DFT results

## amorphous In-Ga-Zn oxide (In:Ga:Zn = 1:2:1), O atom (bonded to 1 In and 2 Ga; 3.70 Å from the defect) at an O vacancy holding one H (charge +1; as H on metal; the missing O was bonded to 3 Ga; nearest metals Ga at 1.7 Å, Ga at 2.7 Å, Zn at 3.2 Å, Ga at 3.3 Å and Zn at 3.5 Å)
LAK on r2SCAN geometries results
remark: such values missed their lab check; a learned potential made the glass
oxygen-17 quadrupolar coupling C_Q: 5.44 MHz

## gas-phase reaction Be(OiPr)2 → Be(OH)(OiPr) + propene
transition-state theory on PBE0-D3(BJ) results
remark: not checked against measurements
log10(k∞/s⁻¹) at 200 °C: -15.4
log10(k∞/s⁻¹) at 300 °C: -10.3
log10(k∞/s⁻¹) at 400 °C: -6.7

## homogeneous gas reaction AlH(CH3)2 + H → Al(CH3)2 + H2 (abstraction by H)
PW6B95-D3(BJ)//ωB97X-D3(BJ) results
enthalpy change of the reaction at 298 K: -80.9 kJ/mol

## amorphous SiO2 with 4.1 OH per nm², RuO4 adsorbed on a full inhibitor layer of (dimethylamino)trimethylsilane (bound by SiMe3(NMe2) + H* → SiC3H9* + C2H7N; 2.8 per nm²), less one molecule per cell,, 1.45 nm² cell
transition-state theory on optB88-vdW//r2SCAN+rVV10 results
remark: not checked against measurements; one patch of a glass that a learned potential made; the slab has a lower form; with estimated vibrations
Arrhenius activation energy for molecular desorption (250 °C): 0.45 eV
log10 of the rate constant for non-dissociative desorption in s⁻¹ at 150 °C: 10.0
log10 of the rate constant for non-dissociative desorption in s⁻¹ at 250 °C: 11.0
log10 of the rate constant for non-dissociative desorption in s⁻¹ at 350 °C: 11.7

## a Si dangling bond (backed by two Si and one O) near the interface of Al2O3 on Si(001), 0.6 Å into the Si from interface 2, the lower (001) face of Si against Al2O3
TASK results
remark: one site in one model; the same calculation in HSE06 failed its lab check
Et − Ev (+1/0), Si: 0.02 eV
Et − Ev (0/-1), Si: 0.23 eV

## single Cs atom on free-standing monolayer 1H-WS2 with a single W vacancy
rev-vdW-DF2 on r2SCAN+rVV10 geometries results
remark: not checked against measurements
through-plane migration barrier across the sheet from the landing site: 5.90 eV

## Ca-doped, O-deficient tetragonal ZrO2 (P42/nmc) with Ca on 3.12% of cation sites and compensating vacancies on 1.56% of O sites, clamped to the polar phase's (001) plane at -1% biaxial strain, in its own lowest orientation, one quasi-random Zr31CaO63 cell
DFT-LDA results
remark: not checked against measurements
mean electronic dielectric constant: 5.50

## entrance complex for the TaF4 + CH3F abstraction channel of the gas-phase TaF5 + CH3 reaction, doublet
PW6B95-D3(BJ)//ωB97X-D3(BJ) results
remark: not checked against measurements; strong spin-orbit coupling is left out
enthalpy at 298 K with respect to the infinitely separated reactants: -27.4 kJ/mol

## orthorhombic ditungsten carbide
optB88-vdW//rev-vdW-DF2 results
remark: not checked against measurements
harmonic formation enthalpy at 298 K: -0.061 eV/atom

## an isolated pair of neutral C and Tl atoms, lowest electronic state found, spin-unrestricted
scalar-relativistic Hartree-Fock results
remark: unlike r2SCAN's
N↑ − N↓ at 1.6 Å separation: 3

## cobalt aluminide (Pm-3m, cubic), freestanding 1.84 nm (100) film, 13 atomic layers, both faces Al-terminated, 300 K, current along [011]
DFT (PBEsol) results
remark: not checked against measurements
width-normalized ballistic conductance: 12.8 G₀/nm
G_ballistic/A: 0.542 ×10¹⁵ S/m²
bulk-normalized ballistic conductance per area: 1.24
electrical conductivity normalized to the bulk value for the same constant relaxation time: 1.12
ratio of majority-spin to total ballistic conductance: 67 %

## a free-standing (101) film of 8 cation layers cut from polar orthorhombic (Pca21) ZrO2, polar axis c, at -3% biaxial strain, with 1 × (OH⁻ added on the positive face and H⁺ added on the negative face) per 35 Å² cell
one-shot HSE06 on r2SCAN+rVV10 orbitals and geometries results
remark: not checked against measurements; sensitive to the arrangement of H; the k-mesh can miss a band edge
electron affinity χ of the positively poled surface, referenced to the bulk conduction band minimum: 1.49 eV
electron affinity E_vac − EC (bulk EC, surface with negative bound polarization charge): 1.56 eV

## bixbyite indium oxide, Mo_In-C_O complex, charge +1, C1 symmetry, atom: the defect's C, with 1 Mo, 3 In and 2 O as neighbours
r2SCAN meta-GGA results
largest eigenvalue of the on-site force-constant matrix (all other atoms held fixed): 39.3 eV/Å²
middle eigenvalue of the on-site force-constant matrix with all other atoms held fixed: 8.69 eV/Å²
on-site force constant along the softest direction (all other atoms fixed): 7.15 eV/Å²

## gas-phase reaction SiCl3(CH2CH2CH3) + Si(NH2)(OSiH3)3 → Si(OSiH3)3(NHSiCl2(CH2CH2CH3)) + HCl, second reactant: a molecular model of an amino group on oxide; surface modeled: silicon oxynitride
transition-state theory with Eckart tunneling on ωB97M-V//ωB97X-D3(BJ) results
remark: not checked against measurements
log10 of the per-collision reaction probability at 100 °C in the high-pressure limit: -15.2
log10 of the per-collision reaction probability at 200 °C in the high-pressure limit: -13.9
log10 of the per-collision reaction probability at 300 °C in the high-pressure limit: -13.0
log10 of the per-collision reaction probability at 400 °C in the high-pressure limit: -12.4

## HZO (Pc, monoclinic), H_i-V_O complex, polar orthorhombic phase, Hf and Zr in alternate (001) planes, charge -3, at a 3-fold site of O, C1 symmetry, local vibrational mode: the 3rd highest of 3
HSE06 at r2SCAN's lattice results
remark: may lie within the host's longitudinal optical band
harmonic vibrational frequency (96-site supercell, single k-point): 806 cm⁻¹

## otherwise H-covered Ge(110), band of the rock of SiH2 bonded to Ge and Si (mixed with the rock of SiH3 bonded to Si; one mode per cell) at the reacting site after the step Si2H6(g) → Si2H5* + H* (at two bonded surface atoms (bare Ge and bare Ge)), 1.4 nm² cell
DFT (PBEsol) results
remark: the product may have lower forms; less sure, as it couples to atoms that were held
harmonic frequency ω: 299 cm⁻¹